Computed values

Within r²SCAN+rVV10, P63/mmc MnSb(10-11) on P4/nmm PrOBr(001) (remark: this method failed a lab check: work of separation) is found to have a work of separation of 0.384 J/m².
F-43m AlSb(110) on F-43m AlP(110) was studied in r²SCAN+rVV10, where its work of separation equals 0.874 J/m², its shortest distance across equals 2.41 Å and its interface dipole equals 0.0440 eV.